Simulation summary

Calculations on Sn2PbSi (P-6m2) (on the lattice of Sn2GeSi) with r2SCAN meta-GGA yield an average nearest-neighbor distance of 2.565 Å and a mean bond length between the Pb site and its 4 nearest neighbours of 2.722 Å. With r2SCAN meta-GGA, we obtain for tetragonal Nb2 Pt1 (I4/mcm, No. 140) a ΔH_f of -0.45 eV per atom. With PET-OMAD-S (machine-learned potential), we obtain for SrCaO2 (P4/mmm) (at 6 GPa) a wavenumber of the lowest-lying optical phonon at the Brillouin zone centre (negative if imaginary) of 147.3 cm⁻¹, a lattice thermal conductivity at 300 K, averaged over x, y and z of 9.559 W/(m K), a lattice thermal conductivity perpendicular to the c axis at 300 K of 10.29 W/(m K), a lattice thermal conductivity in the c direction at 300 K of 8.100 W/(m K) and a mean phonon thermal conductivity κ_ph at 300 K, excluding phonon-isotope scattering of 9.643 W/(m K). With DFT (PBEsol), we obtain for monoclinic Ba1 F5 Zn1 (C2/c, No. 15) a volume per atom of 17.5 A^3/atom. Calculations on trigonal S2 Se5 Te1 Zr4 (P3m1, No. 156) with optB88-vdW yield a volume per atom of 26.1 A^3/atom. Calculations on monoclinic Be1 F4 H4 Mg3 (C2, No. 5) with r2SCAN meta-GGA yield a Be–neighbour distance averaged over the 4 closest atoms of 1.502 Å and a Mg–neighbour distance averaged over the 4 closest atoms of 1.835 Å. Calculations on trigonal Pb2 S3 Sn1 (P-3m1, No. 164) with DFT (PBEsol) yield a volume per atom of 25.0 A^3/atom. With MACE-MPA-0+D3(BJ) (machine-learned potential), we obtain for hexagonal Cs1 S2 Sc1 (P6_3/mmc, No. 194) (under uniaxial strain of -4.5% in the [1-100] direction) (remark: without LO-TO splitting) a highest-frequency Γ mode without LO–TO splitting of 390 cm⁻¹.